DFT results

PBEsol on HSE06 geometries predicts that C on N's site next to Mg on Al's site in wurtzite AlN (P63mc) (charge -1, spin 1/2, about C3v symmetry, nucleus: Al with 4 N at 1.88 to 1.90 Å, 4.25 Å from the atom with the most spin, mean of 6 alike) has an aluminum-27 nuclear quadrupole coupling eQV_zz/h of 1.78 MHz and a Voronoi atomic spin population ρ of 0.003 electrons.